DFT results

[PET-OMAD-S (machine-learned potential)] ordered SnS1.25Te0.5Se0.25 (Pm) (remark: doubtful: it includes the strain energy of another functional's geometry): Sn4S5Se3–Sn4S5Te3 mixing energy (Pm endmembers as reference) = 6.836 meV/atom